Computed values

Compound	System	Method	Remark	Initial-state ΔBE(In 1s) vs. the In mean in the defect-free film [eV]	In 1s binding energy shift without final-state effects, relative to the same atom in the absence of the defect [eV]
InGaZnO4 with an amorphous structure	In atom (bonded to 6 O; 3.74 Å from the defect) at an O vacancy (charge +2; the missing O was bonded to 1 In, 1 Ga and 2 Zn; nearest metals Zn at 2.2 Å, Zn at 2.4 Å, In at 2.4 Å, Ga at 3.0 Å and In at 3.6 Å)	r2SCAN	not checked against measurements; a learned potential made the glass; includes a lasting rearrangement of the glass; without the cell's charged background, about 0.2 eV higher per unit of positive charge; with the core hole its sign may differ	-0.47	-0.21